Calculated properties

When BaAg2ZrS4 in I222 is calculated with r2SCAN, the E_form is -1.33 eV per atom. When Cd1 Hf1 Li2 S4 in Pmn2_1, orthorhombic is calculated with HSE06, the E_form is -1.35 eV per atom. We ran r2SCAN on Ni1 O4 Se1 in Cmcm, orthorhombic and found that its E_form is -0.88 eV per atom. We ran r2SCAN on AgIO3 in P21/c and found that its E_form is -0.29 eV per atom. In the lab, AgIO3 (Pca21) shows a formation enthalpy of -171.1 kJ/mol (298 K). We ran r2SCAN+rVV10 on Al1 Ca1 Cu1 P2 in P3m1, trigonal and found that its E_form is -0.85 eV per atom. When F4 Mo1 O6 V2 in Fmm2, orthorhombic is calculated with r2SCAN+rVV10, the E_form is -2.44 eV per atom. We ran r2SCAN+U on F4 Mn1 Pd1 in Cmmm, orthorhombic and found that its E_form is -2.16 eV per atom. When Ba1 Cl1 O2 Sb1 in Cmcm, orthorhombic is calculated with rev-vdW-DF2, the E_form is -2.27 eV per atom. We ran r2SCAN on matteuccite (NaHSO4·H2O) and found that its E_form is -1.45 eV per atom. In the lab, it shows a formation enthalpy of -339.2 kcal/mol for NaHSO4(H2O) (298 K). When B6 Y1 in Pm-3m, cubic is calculated with PBE, the E_form is -0.41 eV per atom. We ran r2SCAN+U on Cu1 F8 V1 in P2/c, monoclinic and found that its E_form is -2.32 eV per atom. When LaV2Ru2Be in Cmcm is calculated with r2SCAN+rVV10, the E_form is -0.34 eV per atom. We ran PBE on Cs1 F6 Ga1 Zn1 in Imma, orthorhombic and found that its E_form is -2.62 eV per atom. We ran r2SCAN on Hf3 Mg2 N6 Sr1 in C2/m, monoclinic and found that its E_form is -1.55 eV per atom. When Cs1 N2 Ta1 in Pnma, orthorhombic is calculated with PBE, the E_form is -0.92 eV per atom. We ran r2SCAN+D4 on O4 Se2 in P-1, triclinic and found that its E_form is -0.65 eV per atom. In the lab, SeO2 (tetragonal, P42/mbc) shows a formation enthalpy of -225.4 kJ/mol (298.15 K). We ran vdW-DF-cx on S1 Se1 W1 in R3m, rhombohedral and found that its E_form is -0.73 eV per atom. We ran r2SCAN on B1 Ni1 Os1 in Pnma, orthorhombic and found that its E_form is -0.08 eV per atom. When Bi1 Li11 O8 in P-3m1, trigonal is calculated with r2SCAN, the E_form is -1.84 eV per atom. When Br5 Fe1 Rb2 in I4mm, tetragonal is calculated with r2SCAN+rVV10, the E_form is -1.36 eV per atom. We ran r2SCAN+rVV10 on Ca3 Cu2 I2 O4 in I4/mmm, tetragonal and found that its E_form is -2.01 eV per atom. When γ-PdCl2 in P2_1/c, monoclinic is calculated with optB86b-vdW, the E_form is -0.64 eV per atom. As measured, PdCl2 (hexagonal) has a formation enthalpy of -173.2 kJ/mol (298 K). We ran r2SCAN on Eu1 Pt1 Sb1 in Pnma, orthorhombic and found that its E_form is -1.14 eV per atom. We ran r2SCAN on K3 O13 Os2 Ta2 in I4/mmm, tetragonal and found that its E_form is -1.98 eV per atom. When La2 Nb1 O7 Sc1 in Imma, orthorhombic is calculated with r2SCAN, the E_form is -3.59 eV per atom. When As3 Ga1 Pa1 Rh6 in P-6m2, hexagonal is calculated with r2SCAN, the E_form is -0.71 eV per atom. We ran r2SCAN on Ge1 Ir2 Si1 Sr1 in P4/nmm, tetragonal (no spin) and found that its E_form is -0.84 eV per atom. When Cs1 O3 Ta1 in Pm-3m, cubic is calculated with r2SCAN, the E_form is -2.62 eV per atom. When B2 Mg1 O6 Sr2 in C2/m, monoclinic is calculated with PBE, the E_form is -2.80 eV per atom. We ran r2SCAN on C1 Fe2 Ga2 La2 in C2/m, monoclinic and found that its E_form is -0.36 eV per atom. We ran r2SCAN on Nb2OsIrSn2 in R3m and found that its E_form is -0.37 eV per atom. When Al1 Fe1 Li2 O4 in C222_1, orthorhombic is calculated with r2SCAN+U, the E_form is -2.45 eV per atom.